Calculated properties

## CdMnS2 in P3m1
HSE06 hybrid DFT results
calculated band gap: 2.84 eV
expt.: Mn0.5Cd0.5S (alloy): optical gap = 2.24 eV (powder, direct-gap plot, (αhν)^2, diffuse reflectance Tauc plot)